Calculated properties

compound & space group & method & volume per atom [A^3/atom] \\
\hline
ZrSi$_{5}$C$_{6}$ & P3m1 & PET-OMAD-S (machine-learned potential) & 11 \\